Computed values

Li7NbO6 [R3], (11-26) surface, ending in 2 O over Li4NbO, from the bulk band edges; hybrid DFT (HSE06); electron affinity: 0.73 eV
stannite-type CuInS4Zn2(110) surface, S-terminated, with 2 Zn beneath, from the bulk band edges; DFT (r2SCAN); electron affinity: 4.39 eV